Calculations on C5H5NO3 in Pnma (at 4 GPa) with SevenNet-0+D3(BJ) (machine-learned potential) yield a lowest optical-branch frequency at the BZ center (negative for an imaginary mode) of -71.48 cm⁻¹.
Calculations on PbCdSTe in I-4m2 with SevenNet-l3i5 (machine-learned potential) yield a lowest optical-branch frequency at the BZ center (negative for an imaginary mode) of -91.86 cm⁻¹.
Calculations on In3P2As in I-4m2 with PBEsol yield a lowest optical-branch frequency at the BZ center (negative for an imaginary mode) of 52.98 cm⁻¹.
Calculations on C2H6Zn in P21/c with LDA yield a lowest optical-branch frequency at the BZ center (negative for an imaginary mode) of 31.14 cm⁻¹.
Calculations on IrTeBr in P3m1 with vdW-DF yield a lowest optical-branch frequency at the BZ center (negative for an imaginary mode) of 102.4 cm⁻¹.
With PBEsol, we obtain for Cu4AgSn in C2 a lowest optical-branch frequency at the BZ center (negative for an imaginary mode) of 61.41 cm⁻¹.
Calculations on HgSiCl6 in R-3 with PET-MAD-S 1.6 (machine-learned potential) yield a lowest optical-branch frequency at the BZ center (negative for an imaginary mode) of 33.51 cm⁻¹.
With r2SCAN, we obtain for GaSeS in P1 a lowest optical-branch frequency at the BZ center (negative for an imaginary mode) of 62.33 cm⁻¹.
Calculations on Sc5NbRu8In2 in P2/m with MACE-MPA-0 (machine-learned potential) yield a lowest optical-branch frequency at the BZ center (negative for an imaginary mode) of 96.92 cm⁻¹.
Calculations on Nb6GaBi in Pm-3 with N12 yield a lowest optical-branch frequency at the BZ center (negative for an imaginary mode) of 87.02 cm⁻¹.
Calculations on TaPt6Ge in P4/mmm with PBEsol yield a lowest optical-branch frequency at the BZ center (negative for an imaginary mode) of 49.53 cm⁻¹.
With PBEsol, we obtain for Zr5W2 in R-3m a lowest optical-branch frequency at the BZ center (negative for an imaginary mode) of 54.65 cm⁻¹.
With PBEsol, we obtain for Rh3Ni3Ru2Al8 in P4/mmm a lowest optical-branch frequency at the BZ center (negative for an imaginary mode) of 103.7 cm⁻¹.
With PET-OMat-S (machine-learned potential), we obtain for LaY4 in Cmmm a lowest optical-branch frequency at the BZ center (negative for an imaginary mode) of 39.24 cm⁻¹.
Calculations on K5H4Cl in R-3m with PET-MAD-S 1.6 (machine-learned potential) yield a lowest optical-branch frequency at the BZ center (negative for an imaginary mode) of 50.92 cm⁻¹.
With PBEsol, we obtain for Cs2CuAuCl2Br4 in I4/mmm a lowest optical-branch frequency at the BZ center (negative for an imaginary mode) of 25.45 cm⁻¹.
Calculations on C3H6Cl6Si3 in P-1 (at 2 GPa) with PET-OMat-S+D3(BJ) (machine-learned potential) yield a lowest optical-branch frequency at the BZ center (negative for an imaginary mode) of 53.89 cm⁻¹.
Calculations on ordered Na0.5Li0.5TaS2 in P-3m1 with PET-OMAD-S (machine-learned potential) yield a lowest optical-branch frequency at the BZ center (negative for an imaginary mode) of 43.11 cm⁻¹.
With EAM (force field), we obtain for TaCoPtAl in F-43m a lowest optical-branch frequency at the BZ center (negative for an imaginary mode) of 115.9 cm⁻¹.
Calculations on CsSe3Cl in R3m with AM05 yield a lowest optical-branch frequency at the BZ center (negative for an imaginary mode) of -59.73 cm⁻¹.
Calculations on Cs3SF in Pm-3m with PBEsol yield a lowest optical-branch frequency at the BZ center (negative for an imaginary mode) of -34.71 cm⁻¹, a ⟨ε∞⟩ of 3.861, a photon energy at which the absorption coefficient reaches 10 μm⁻¹ of 2.846 eV, a reflectance (589 nm) of 16.08 %, a RI at 589 nm of 2.338 and an Im(ñ) at 589 nm of 0.045.
Calculations on ordered RbK0.5Na0.5CuSb in Pm with PET-OMat-S (machine-learned potential) yield a lowest optical-branch frequency at the BZ center (negative for an imaginary mode) of 43.42 cm⁻¹.
Calculations on Hf4RuAlC2 in P-6m2 with PET-OMat-S (machine-learned potential) yield a lowest optical-branch frequency at the BZ center (negative for an imaginary mode) of 43.68 cm⁻¹.
Calculations on NaCdI3 in R-3 with MACE-MPA-0 (machine-learned potential) yield a lowest optical-branch frequency at the BZ center (negative for an imaginary mode) of 34.52 cm⁻¹.
Calculations on GdC2 in C2/c with PBEsol yield a lowest optical-branch frequency at the BZ center (negative for an imaginary mode) of 92.22 cm⁻¹.
With rVV10, we obtain for ScSbSe3 in P2_1/m a lowest optical-branch frequency at the BZ center (negative for an imaginary mode) of 48.65 cm⁻¹.
Calculations on Ti2CrN3 in I4/mmm with PBEsol yield a lowest optical-branch frequency at the BZ center (negative for an imaginary mode) of 168.7 cm⁻¹.
Calculations on Ge2SnS3 in P-3m1 with PET-MAD-S 1.6 (machine-learned potential) yield a lowest optical-branch frequency at the BZ center (negative for an imaginary mode) of -120.7 cm⁻¹.
With PBEsol, we obtain for Ru4Co5 in I4/mmm a lowest optical-branch frequency at the BZ center (negative for an imaginary mode) of 158.9 cm⁻¹.
With PBEsol, we obtain for ordered Cd0.2Zn0.8O in I4/mmm a lowest optical-branch frequency at the BZ center (negative for an imaginary mode) of 71.35 cm⁻¹.
Calculations on SrCu7O12 in Im-3 with MACE-MPA-0 (machine-learned potential) yield a lowest optical-branch frequency at the BZ center (negative for an imaginary mode) of 123.9 cm⁻¹.
With MACE-MPA-0 (machine-learned potential), we obtain for AlHfTaO6 in P4_2nm a lowest optical-branch frequency at the BZ center (negative for an imaginary mode) of 63.34 cm⁻¹.